First-principles data

At the DFT (r2SCAN) level, Sr2CoRuFe2Si4 (C222) shows a mean atomic volume of 17 Å3/atom.